DFT results

compound, functional, work of separation [J/m²], shortest distance across [Å], interface dipole [eV]
monoclinic TiS₃(001) grown on rock-salt TmN(100), r2SCAN+rVV10, 0.714, 3.04, 1.26